{"compound": "InGaZnO4 (amorphous, low density, 4.75 g/cm³)", "system": "O atom (bonded to 3 In and 1 Zn; 3.89 Å from the defect) at an O vacancy holding one H (charge -1; as H on metal; the missing O was bonded to 1 In, 1 Ga and 2 Zn; nearest metals Zn at 1.7 Å, Ga at 2.0 Å, Zn at 2.3 Å, In at 2.5 Å and Zn at 3.2 Å)", "method": "HSE06 on r²SCAN geometries", "remark": "such values missed their lab check; a learned potential made the glass; it may ionize in a larger cell; metals trap two of the electrons, and in HSE06 such forms are almost never as stable as charge +1", "¹⁷O quadrupole coupling constant (C_Q) [MHz]": 4.18}
{"compound": "non-crystalline In–Ga–Zn oxide with [In]:[Ga]:[Zn] = 2:1:1", "system": "O atom (bonded to 2 In, 1 Ga and 1 Zn at 1.90 to 2.41 Å), pristine structure from quench run 2", "method": "r²SCAN with semicore states", "remark": "such values missed their lab check; a learned potential made the glass", "¹⁷O quadrupole coupling constant (C_Q) [MHz]": 3.07}
{"compound": "amorphous In-Ga-Zn oxide (In:Ga:Zn = 1:2:1)", "system": "O atom (bonded to 2 In and 2 Zn; 3.83 Å from the defect) at an O vacancy (charge +2; the missing O was bonded to 1 In and 2 Ga; nearest metals Ga at 2.1 Å, In at 2.4 Å, Ga at 2.5 Å, Ga at 3.2 Å and Ga at 3.4 Å)", "method": "HSE06 on r²SCAN geometries", "remark": "such values missed their lab check; a learned potential made the glass", "¹⁷O quadrupole coupling constant (C_Q) [MHz]": -2.30}
{"compound": "non-crystalline In–Ga–Zn oxide with [In]:[Ga]:[Zn] = 1:3:2", "system": "O atom (bonded to 2 In and 1 Ga; 2.84 Å from the defect) at interstitial H (charge -1; as a hydroxyl; nearest metals Ga at 2.4 Å, Ga at 2.5 Å, Ga at 2.5 Å, Ga at 2.7 Å and In at 3.3 Å)", "method": "HSE06 on r²SCAN geometries", "remark": "such values missed their lab check; a learned potential made the glass; it may ionize in a larger cell; metals trap two of the electrons, and in HSE06 such forms are almost never as stable as charge +1", "¹⁷O quadrupole coupling constant (C_Q) [MHz]": 4.08}
{"compound": "In-Ga-O in the amorphous phase (In:Ga at. ratio 1:1)", "system": "O atom (bonded to 1 In and 2 Ga; 2.71 Å from the defect) at an O vacancy holding two H (charge 0; as two H on metals; the missing O was bonded to 1 In and 2 Ga; nearest metals Ga at 1.9 Å, Ga at 2.0 Å, In at 2.2 Å, In at 3.5 Å and Ga at 3.7 Å)", "method": "HSE06 on r²SCAN geometries", "remark": "such values missed their lab check; a learned potential made the glass", "¹⁷O quadrupole coupling constant (C_Q) [MHz]": 5.17}
{"compound": "non-crystalline In–Ga–Zn oxide with [In]:[Ga]:[Zn] = 10:1:1", "system": "O atom (bonded to 2 In and 1 Ga; 2.94 Å from the defect) at an O vacancy (charge +2; the missing O was bonded to 2 In and 1 Zn; nearest metals In at 2.1 Å, Zn at 2.2 Å, In at 2.6 Å, In at 3.3 Å and In at 3.4 Å)", "method": "LAK on r²SCAN geometries", "remark": "such values missed their lab check; a learned potential made the glass", "¹⁷O quadrupole coupling constant (C_Q) [MHz]": 4.23}
{"compound": "In-Zn-O in the amorphous phase (In:Zn at. ratio 1:3)", "system": "O atom (bonded to 2 In and 2 Zn; 3.86 Å from the defect) at an O vacancy holding two H (charge +2; as one H on metal and a hydroxyl; the missing O was bonded to 1 In and 3 Zn; nearest metals Zn at 2.0 Å, Zn at 2.3 Å, Zn at 2.4 Å, In at 2.4 Å and Zn at 3.2 Å)", "method": "r2SCAN meta-GGA", "remark": "such values missed their lab check; a learned potential made the glass", "¹⁷O quadrupole coupling constant (C_Q) [MHz]": 0.91, "electric-field-gradient (EFG) asymmetry η": 0.75}
{"compound": "amorphous In-Ga oxide (In:Ga = 1:5)", "system": "O atom (bonded to 1 In and 2 Ga; 2.97 Å from the defect) at an O vacancy holding two H (charge +2; as one H on metal and a hydroxyl; the missing O was bonded to 3 Ga; nearest metals Ga at 2.0 Å, Ga at 2.2 Å, Ga at 2.6 Å, Ga at 3.2 Å and Ga at 3.4 Å)", "method": "HSE06 on r²SCAN geometries", "remark": "such values missed their lab check; a learned potential made the glass; the sign means little, as η is near 1", "¹⁷O quadrupole coupling constant (C_Q) [MHz]": 4.49}